Simulation summary

HSE06 on r2SCAN geometries run on amorphous InGaZnO4 (cooled at 3 K/ps), O atom (bonded to 1 In, 1 Ga and 1 Zn; 3.16 Å from the defect) at an O vacancy (charge 0; the missing O was bonded to 3 In and 1 Zn; nearest metals In at 1.4 Å, In at 2.0 Å, In at 2.7 Å, Zn at 2.7 Å and Ga at 3.1 Å) (remark: such values missed their lab check; a learned potential made the glass; it may ionize in a larger cell) finished: ¹⁷O quadrupolar coupling constant C_Q = 4.73 MHz